Computed values

| formula | space group | case | method | remark | E_form [eV] | experiment |
|---|---|---|---|---|---|---|
| trigonal TaNbC | P3m1, no. 156 | point defect v_{C} (q = 0), 27-atom cell, from the pure elements | optPBE-vdW | doubtful: it includes the strain energy of another functional's geometry | 2.91 | - |
| monoclinic ordered InP0.125As0.875 | Pm, no. 6 | point defect v_{As} (q = 0) (site 5 of 7), 32-atom cell, from the pure elements | SevenNet-0 (machine-learned potential) | - | 1.61 | - |
| rhombohedral BaPd2Al | R-3m, no. 166 | point defect v_{Ba} (q = 0), 52-atom cell, from the pure elements | PET-OMat-S (machine-learned potential) | - | 2.48 | - |
| orthorhombic Cs4HBr3 | Cmmm, no. 65 | point defect v_{Br} (q = 0) (site 1 of 2), 32-atom cell, from the pure elements | r²SCAN+D3(BJ)-ATM | doubtful: it includes the strain energy of another functional's geometry | 4.53 | - |
| hcp rhodium | - | point defect v_{Rh} (q = 0), 36-atom cell, from the pure elements | MEAM (force field) | - | 2.63 | Rh (Fm-3m): vacancy formation energy 1.9 eV (from non-linear high-temperature specific heat, modulation calorimetry) |
| SrLa3Al8 | Cm | neutral La vacancy (next to 12 Al, 1 La and 3 Sr), 36-atom cell, from the pure elements | DFT-PBEsol | - | 2.18 | - |
| tetragonal ordered Cs1.5Rb0.5S | P-4m2, no. 115 | point defect v_{S} (q = 0), 24-atom cell, from the pure elements | PBEsol+D3(BJ) | doubtful: it includes the strain energy of another functional's geometry | 4.97 | - |
| Cd6HgS6Se | R3m | neutral Cd vacancy (site 4 of 6), 42-atom cell, from the pure elements | MACE-MPA-0 (machine-learned potential) | - | 2.94 | - |
| hexagonal Zr6NiGa2 | P-62m, no. 189 | point defect Ga_{i} (q = 0), 27-atom cell, from the pure elements | optB88-vdW | doubtful: it includes the strain energy of another functional's geometry | 0.89 | - |
| orthorhombic Lu5Sn3O | Fmmm, no. 69 | point defect v_{Lu} (q = 0) (site 1 of 3), 36-atom cell, from the pure elements | DFT-r2SCAN | - | 1.78 | - |
| HfMoGe | P31m | neutral Hf-on-Mo antisite, 27-atom cell, from the pure elements | BEEF-vdW | doubtful: it includes the strain energy of another functional's geometry | -0.02 | - |
| trigonal Mg6ZnAl | P3m1, no. 156 | point defect Zn_{Mg} (q = 0) (site 2 of 2), 72-atom cell, from the pure elements | DFT-PBEsol | - | 0.07 | - |
| tetragonal CaCo4P2 | P4_2/mnm, no. 136 | point defect v_{Co} (q = 0), 28-atom cell, from the pure elements | r²SCAN+rVV10 | doubtful: the cells may be in different spin or electronic states, so their differences needn't come from the stated change | 0.80 | - |
| RuPt2Ni2Al5 | P4mm | neutral Pt vacancy (next to 8 Al, 1 Ni, 4 Pt and 1 Ru), 40-atom cell, from the pure elements | r²SCAN+rVV10 | - | 1.98 | - |
| tetragonal Rh2Pt3 | I4/mmm, no. 139 | point defect Pt_{Rh} (q = 0), 45-atom cell, Rh-rich | DFT-PBEsol | - | 0.08 | - |
| trigonal Y3RuAl3Sn2 | P31m, no. 157 | point defect v_{Sn} (q = 0), 27-atom cell, from the pure elements | rMS-RPBEl | doubtful: it includes the strain energy of another functional's geometry | 2.36 | - |
| monoclinic Mg9LaSc2 | C2/m, no. 12 | point defect v_{Sc} (q = 0), 36-atom cell, from the pure elements | AM05 | doubtful: it includes the strain energy of another functional's geometry | 1.97 | - |
| cubic Ca6ZrSe8 | Fm-3m, no. 225 | point defect Zr_{Ca} (q = 0), 30-atom cell, from the pure elements | r²SCAN+D3(BJ) | doubtful: it includes the strain energy of another functional's geometry | 2.74 | - |
| tetragonal ordered Hf0.5Ti0.5CoCuAl | P-4m2, no. 115 | point defect v_{Al} (q = 0) (8-fold site), 32-atom cell, from the pure elements | PET-OMAD-S (machine-learned potential) | - | 3.35 | - |
| SnGe7Te8 | Pm | neutral Te-on-Ge antisite (site 1 of 5), 32-atom cell, from the pure elements | PET-OMAD-S (machine-learned potential) | - | 0.52 | - |
| tetragonal Sr3Ir4Sn4 | I-42m, no. 121 | point defect Sn_{Ir} (q = 0), 33-atom cell, from the pure elements | DFT-r2SCAN | - | 1.23 | - |
| orthorhombic Pt2Cu5Ge | Pbam, no. 55 | point defect Cu_{Ge} (q = 0), 32-atom cell, from the pure elements | DFT-PBEsol | - | 0.04 | - |
| tetragonal Al3P2As | P-4m2, no. 115 | point defect As_{Al} (q = 0) (site 2 of 4), 48-atom cell, from the pure elements | DFT-HSE06 | doubtful: it includes the strain energy of another functional's geometry | 3.15 | - |
| rhombohedral CaIn2PbBr6 | R3, no. 146 | point defect v_{In} (q = 0) (site 1 of 2), 30-atom cell, from the pure elements | DFT (LDA) | doubtful: it includes the strain energy of another functional's geometry | 1.56 | - |
| trigonal PbBAsO5 | P3_1, no. 144 | point defect v_{O} (q = 0) (site 2 of 5), 24-atom cell, from the pure elements | DFT-r2SCAN | - | 2.61 | - |
| Mg2Si | P-62m | neutral Mg-on-Si antisite (site 1 of 2), 54-atom cell, Mg-rich | MS2 | doubtful: it includes the strain energy of another functional's geometry | 1.88 | - |
| LiZrMn2Se6 | P-3m1 | neutral Zr interstitial, 30-atom cell, from the pure elements | rVV10 | - | -2.00 | - |
| orthorhombic AgSn5 | Fmmm, no. 69 | point defect v_{Sn} (q = 0) (10-fold site), 24-atom cell, Ag-rich | PET-OMAD-S (machine-learned potential) | - | 0.49 | - |
| tetragonal ZrPd12Bi3 | P4/mmm, no. 123 | point defect Kr_{i} (q = 0), 32-atom cell, from the pure elements | DFT-HSE06 | doubtful: it includes the strain energy of another functional's geometry | 6.18 | - |
| monoclinic TaW2S4Se2 | Cm, no. 8 | point defect v_{Se} (q = 0) (next to 1 Ta and 2 W), 27-atom cell, from the pure elements | MACE-MPA-0 (machine-learned potential) | doubtful: it includes the strain energy of another functional's geometry | 2.26 | - |
| tetragonal SrLaRu2Ge2 | P4mm, no. 99 | point defect Ru_{La} (q = 0), 24-atom cell, from the pure elements | r²SCAN+SOC | doubtful: it includes the strain energy of another functional's geometry | 4.10 | - |
| MnCl2Br2 | P-1 | neutral Mn vacancy, 30-atom cell, from the pure elements | GAM | doubtful: it includes the strain energy of another functional's geometry | 2.98 | - |